First-principles data

We ran r2SCAN meta-GGA on monoclinic sodium trifluoroberyllate (NaBeF3) (space group Cc) and found that its electronic permittivity is 1.75.